Simulation summary

crystal & system & method & remark & shortest distance from the molecule's H to the surface's La [Å] & net Bader charge of the adsorbed molecule [e] \\
\hline
hydroxylated (0001) surface of hexagonal La$_2$O$_3$ with 10.0 OH groups per nm² & bis(ethylcyclopentadienyl)ruthenium adsorbed, 1.20 nm² cell & r²SCAN+rVV10 & the slab has a lower form; the surface has many forms, and lower ones may exist & 2.89 & -0.01 \\